{"formula": "LaRh3Zn2", "sg": "P6/mmm", "xc": "DFT-r2SCAN", "ε2^inter(0.5 eV)": 45, "ε2^inter(0.75 eV)": 58, "ε2^inter(1 eV)": 54, "ε2^inter(1.25 eV)": 44, "ε2^inter(1.5 eV)": 30, "ε2^inter(2 eV)": 17}